| crystal | symmetry | method | remark | surface energy σ [J/m²] |
|---|---|---|---|---|
| Ca$_2$Pd$_6$Sb (10$\bar{1}$1) surface | R$\bar{3}$m, no. 166 | DFT-r2SCAN | - | 1.13 |
| Hf$_6$PtSn$_2$ (10$\bar{1}$0) surface | P$\bar{6}$2m, no. 189 | DFT-r2SCAN | - | 1.87 |
| SrCu$_2$O$_4$ (001) surface | I4$_1$/a, no. 88 | DFT-r2SCAN | - | 1.08 |
| stannite Cu2HgSnTe4(1 1 0) slab | - | r2SCAN+rVV10 | - | 0.47 |
| hafnium germanate (310) surface | I4$_1$/amd, no. 141 | DFT-r2SCAN | - | 1.25 |
| LaAg$_4$In$_3$(SeO$_4$)$_8$ (110) surface | C2/m, no. 12 | DFT-r2SCAN | perhaps lowered by a distortion | 0.43 |
| LiScCuAl (100) surface | F$\bar{4}$3m, no. 216 | DFT-r2SCAN | - | 1.55 |
| Ca$_5$Al$_2$Si$_3$O$_{14}$ (10$\bar{1}$) surface | P1, no. 1 | DFT-r2SCAN | - | 1.09 |